According to PBEsol, Co$_3$AuSn$_6$ intermetallic in #166 has a c$_{33}$ of 174.5 GPa, a c$_{44}$ of 60.28 GPa, a Voigt-Reuss-Hill Poisson ratio ν$_{VRH}$ of 0.313, a v$_L$ (polycrystal) of 4.293 km/s, a speed of sound (shear waves, polycrystal) of 2.238 km/s and a Debye temperature derived from elastic moduli of 279.1 K.
According to r2SCAN, zirconium niobium aluminum carbide (Zr$_3$NbAl$_2$C$_2$) in #156 has a c$_{33}$ of 246.7 GPa, a c$_{44}$ of 109.9 GPa, a Voigt-Reuss-Hill Poisson ratio ν$_{VRH}$ of 0.211, a v$_L$ (polycrystal) of 7.066 km/s, a speed of sound (shear waves, polycrystal) of 4.274 km/s and a Debye temperature derived from elastic moduli of 551.6 K.
According to r2SCAN, strontium rhodium selenide (SrRh$_2$Se$_6$) in #162 has a c$_{33}$ of 99.74 GPa, a c$_{44}$ of 20.38 GPa, a Voigt-Reuss-Hill Poisson ratio ν$_{VRH}$ of 0.361, a v$_L$ (polycrystal) of 4.186 km/s, a speed of sound (shear waves, polycrystal) of 1.951 km/s and a Debye temperature derived from elastic moduli of 228.1 K.
At the PBEsol level, YAg2Si2 in I4/mmm shows a c$_{33}$ of 191.8 GPa, a c$_{44}$ of 72.01 GPa, a Voigt-Reuss-Hill Poisson ratio ν$_{VRH}$ of 0.281, a v$_L$ (polycrystal) of 5.319 km/s, a speed of sound (shear waves, polycrystal) of 2.935 km/s and a Debye temperature derived from elastic moduli of 372.6 K.